First-principles data

According to PBEsol, NbVSi2 (space group Pmmm) (remark: doubtful: it includes the strain energy of another functional's geometry) has an enthalpy of formation of -0.4 eV per atom.